disordered RuO2 layer on Ru(0001), with 3.8 OH per nm² (a model of ruthenium's native oxide), carrying the product of O-H* + Ru(tmm)(CO)3 → O-Ru(CO)3(tmm·H)*, reaction Ru(CO)3(tmm·H)* + H2 → RuH(CO)3(tmm·H)* + H* (with that H on an atom that held the fragment), 1.57 nm² supercell | r²SCAN+rVV10 (remark: not checked against measurements; one patch of a glass that a learned potential made; the reference surface relaxed to a lower form) | E_TS − E_IS, with the adsorbed state as initial state (IS) 1.42 eV | apparent activation energy relative to the separated reactants 1.30 eV | reaction energy from the separated reactants to the adsorbed products 0.42 eV
bare CoSi2(111), ending in a Si-Co-Si trilayer, reaction [C6H5N]H* + HfCl4 → [C6H5N]HfCl3* + HCl at a full inhibitor layer of aniline (bound by aniline → C6H6N* + H*; 3.6 per nm²), 1.10 nm² cell, gas at 10 Pa | transition-state theory on rev-vdW-DF2//r²SCAN+rVV10 (remark: not checked against measurements; from a constrained structure, not a true saddle; other bonds change too; the true top may be higher; with estimated vibrations) | log₁₀ of the net reaction rate per surface site (s⁻¹) at 150 °C, side reactions ignored -14.0 | log₁₀ of the net reaction rate per surface site (s⁻¹) at 250 °C, side reactions ignored -11.3 | log₁₀ of the net reaction rate per surface site (s⁻¹) at 350 °C, side reactions ignored -9.5
bare (111) face of copper, (cyclopentadienyl)trimethoxohafnium adsorbed on a full inhibitor layer of butanethiol (bound by BuSH → C4H9S* + ½ H2; 6.1 per nm²), less one molecule per cell,, 1.48 nm² supercell | transition-state theory on r²SCAN+rVV10 (remark: not checked against measurements; with estimated vibrations) | Arrhenius activation energy for molecular desorption (250 °C) 0.72 eV | lg(A/s⁻¹) for desorption of the undissociated molecule, T = 250 °C 18.3 | log10 of the molecular desorption rate constant in s⁻¹ at 150 °C 9.8 | log10 of the molecular desorption rate constant in s⁻¹ at 250 °C 11.4 | log10 of the molecular desorption rate constant in s⁻¹ at 350 °C 12.5
hydroxylated (-111) surface of monoclinic HfO2 with terminal and bridging OH coverages of 2.3 and 2.3 nm⁻², respectively, reaction OH* + BuSH → SBu* + H2O (BuSH = butanethiol), 1.31 nm² supercell | r²SCAN+rVV10 | Bader charge of the reacting O atom at the transition state -1.22 e | Bader charge of the reacting S atom at the transition state -0.43 e | Bader charge of the reacting H atom at the transition state 0.37 e
bare (111) face of iridium, reaction Ru(EtCp)2 → Ru(EtCp)* + EtCp* (Ru(EtCp)2 = bis(ethylcyclopentadienyl)ruthenium) at a full inhibitor layer of aniline (bound by aniline → aniline*; 1.3 per nm²), less one molecule per cell,, 1.59 nm² supercell | optB88-vdW//r²SCAN+rVV10 (remark: not checked against measurements; from a constrained structure, not a true saddle) | apparent activation energy relative to the separated reactants -1.68 eV | shift of the transition-state energy by the inhibitor, inhibited less uninhibited surface, each at its best site 0.26 eV
amorphous MoO3 with 4.1 OH per nm² (a model of molybdenum's native oxide), reaction [C5H4N]H* + MoO2Cl2 → [C5H4N]MoO2Cl* + HCl at a full inhibitor layer of pyridine (bound by pyridine → C5H4N* + H*; 2.0 per nm²), 1.46 nm² cell | rev-vdW-DF2//r²SCAN+rVV10 (remark: not checked against measurements; from a constrained structure, not a true saddle; one patch of a glass that a learned potential made) | apparent activation energy relative to the separated reactants -0.37 eV
bare (0001) face of ruthenium, Si(NCO)4 adsorbed on a full inhibitor layer of (dimethylamino)trimethylsilane (bound by SiMe3(NMe2) → SiC5H14N* + ½ H2; 1.9 per nm²), less one molecule per cell,, 1.57 nm² supercell | transition-state theory on rev-vdW-DF2//r²SCAN+rVV10 (remark: not checked against measurements; with estimated vibrations) | Arrhenius activation energy for molecular desorption (250 °C) 3.39 eV | log10 of the molecular desorption rate constant in s⁻¹ at 150 °C -17.5 | log10 of the molecular desorption rate constant in s⁻¹ at 250 °C -9.7 | log10 of the molecular desorption rate constant in s⁻¹ at 350 °C -4.5
amorphous WO3 with 4.1 OH per nm² (a model of tungsten's native oxide), carrying the product of O-H* + Ru(cymene)(chd) → O-Ru(chd)(cymene·H)*, reaction Ru(chd)(cymene·H)* + H2 → Ru(cymene·H)(H2)* + chd, 1.46 nm² cell, gas at 10 Pa | transition-state theory on r²SCAN+rVV10 (remark: not checked against measurements; a higher saddle may lie on the way; a lower path may exist; an unconfirmed saddle; from a constrained structure, not a true saddle; one patch of a glass that a learned potential made; with estimated vibrations) | log10 of the pre-exponential factor for the reaction from the adsorbed state in s⁻¹ at 250 °C 11.2 | base-10 logarithm of the unimolecular rate constant from the adsorbed state in s⁻¹ at 250 °C -0.2
bare TiN(100), reaction Co(CO)3(NO) → Co(CO)3* + NO* at a full inhibitor layer of butanethiol (bound by BuSH → C4H9S* + ½ H2; 5.6 per nm²), 1.78 nm² cell, gas at 10 Pa | transition-state theory on rev-vdW-DF2//r²SCAN+rVV10 (remark: not checked against measurements; from a constrained structure, not a true saddle; its electronic state is in doubt; other bonds change too; the inhibitors move aside, over an unknown barrier; the product can fall back, so it assumes a further step that takes 1 s; the reference layer relaxed to a lower form; the top is only an upper limit; the top may be a constrained point on the way into the layer; with estimated vibrations) | log₁₀ of the net reaction rate per surface site (s⁻¹) at 150 °C, side reactions ignored -46.2 | log₁₀ of the net reaction rate per surface site (s⁻¹) at 250 °C, side reactions ignored -40.3 | log₁₀ of the net reaction rate per surface site (s⁻¹) at 350 °C, side reactions ignored -36.3
a-Al2O3 (7.2 OH/nm²), reaction [C8H11O2Si]* + Mo(CO)6 → [C8H11O2Si]Mo(CO)5* + CO at a full inhibitor layer of trimethoxy(phenyl)silane (bound by SiPh(OMe)3 + H* → SiC8H11O2* + CH4O; 1.8 per nm²), 1.11 nm² supercell | r²SCAN+rVV10 (remark: one patch of a glass that a learned potential made; the slab has a lower form) | Bader charge of the reacting O atom at the transition state -1.40 e | Bader charge of the reacting Mo atom at the transition state 1.44 e | Bader charge of the reacting C atom at the transition state 1.13 e
a-SiO2 (4.1 OH/nm²), reaction O-[C3H9Si]* + GaMe3 → O-GaMe2* + [C3H9Si]Me (GaMe3 = trimethylgallium) at a full inhibitor layer of (dimethylamino)trimethylsilane (bound by SiMe3(NMe2) + H* → SiC3H9* + C2H7N; 2.8 per nm²), 10 Pa gas pressure, 1.45 nm² cell | transition-state theory on ωB97M-V//r²SCAN+rVV10 (remark: not checked against measurements; one patch of a glass that a learned potential made; the slab has a lower form; with estimated vibrations) | base-10 logarithm of the unimolecular rate constant from the adsorbed state in s⁻¹ at 250 °C -11.6
hydroxylated (0001) face of hexagonal wurtzite ZnO with OH in bridging positions at 5.6 groups per nm², reaction SiMe3(NMe2) → SiMe3* + NMe2* (SiMe3(NMe2) = (dimethylamino)trimethylsilane), 10 Pa gas pressure, 1.08 nm² cell | transition-state theory on r²SCAN+rVV10 (remark: this method missed its lab check on sticking probabilities; a lower path may exist; an unconfirmed saddle; other bonds change too; the polar slab has an unscreened field; the saddle may be that of another motion; with estimated vibrations) | common logarithm of the rate coefficient for the reverse process (per second) at 250 °C -3.0
native oxide of Co metal (wurtzite CoO(0001) model, 5.7 bridging OH groups per nm²), reaction C6H11O* + H* → C6H12O at a full inhibitor layer of 3-hexyne (bound by hexyne + H* → C6H11*; 2.8 per nm²), 1.40 nm² supercell | transition-state theory on r²SCAN+rVV10 (remark: this method missed its lab check on layers' densities and losses) | k_B T² d ln k_des/dT for the gaseous product at 250 °C 0.87 eV | log10 of the pre-exponential of the product desorption step in s⁻¹ at 250 °C 18.5 | base-10 logarithm of the product desorption rate constant in s⁻¹ at 250 °C 10.1
bare W-terminated WC(0001), reaction Ru(tmm)(CO)3 → C7H5O3Ru* + H* (by C-H scission; Ru(tmm)(CO)3 = tricarbonyl(trimethylenemethane)ruthenium), 0.88 nm² supercell | optB88-vdW//r²SCAN+rVV10 (remark: not checked against measurements) | reaction energy from the separated reactants to the adsorbed products -6.01 eV
bare (110) face of molybdenum, reaction C2H5O* → C2H5* + O* at a full inhibitor layer of ethanol (bound by EtOH → C2H5O* + ½ H2; 5.9 per nm²), 1.54 nm² supercell | transition-state theory on r²SCAN+rVV10 (remark: this method missed its lab check on layers' densities and losses; the loss may only thin the layer; the product can fall back, so it assumes a further step that takes 1 s; the products may lie far above their lowest places; the reference surface relaxed to a lower form; the top and products are at different molecules of the layer; with estimated vibrations) | log₁₀ of the net reaction rate per surface site (s⁻¹) at 150 °C, side reactions ignored 3.8 | log₁₀ of the net reaction rate per surface site (s⁻¹) at 250 °C, side reactions ignored 5.6 | log₁₀ of the net reaction rate per surface site (s⁻¹) at 350 °C, side reactions ignored 6.8 | log₁₀ of the net reaction rate per surface site (s⁻¹) at 450 °C, side reactions ignored 6.4
β-Si3N4(0001) with 6.0 Si-H and 6.0 NH per nm², reaction Si-H* + MoCl5 → Si-MoCl4* + HCl, 1.50 nm² cell | optB88-vdW//r²SCAN+rVV10 (remark: not checked against measurements) | ΔE_rxn (separated reactants → separated products) 0.24 eV
bare (110) face of tungsten, tricarbonyl(cycloheptatriene)molybdenum adsorbed on a full inhibitor layer of pyridine (bound by pyridine → C5H4N* + ½ H2; 4.7 per nm²), 1.48 nm² supercell | transition-state theory on r²SCAN+rVV10 (remark: not checked against measurements; with estimated vibrations) | Arrhenius activation energy for molecular desorption (250 °C) 0.51 eV | lg(A/s⁻¹) for desorption of the undissociated molecule, T = 250 °C 17.9 | log10 of the molecular desorption rate constant in s⁻¹ at 150 °C 11.8 | log10 of the molecular desorption rate constant in s⁻¹ at 250 °C 13.0
hydrogen-terminated silicon (110) surface with one H atom on each topmost Si, MoCl5 adsorbed, 1.25 nm² supercell | transition-state theory on rev-vdW-DF2//r²SCAN+rVV10 (remark: not checked against measurements) | log10 of the molecular desorption rate constant in s⁻¹ at 150 °C 12.3